Q: What does RPBE//r²SCAN+rVV10 give for the reaction N-H* + SiBr4 → N-SiBr3* + HBr (first ligand exchange) on β-Si₃N₄(0001) terminated with 6.0 NH₂ and 6.0 NH groups per nm² (computational cell spanning 1.50 nm^2) (remark: not checked against measurements; includes a rearrangement after desorption)?
A: The energy of desorption of the volatile reaction product is -0.88 eV.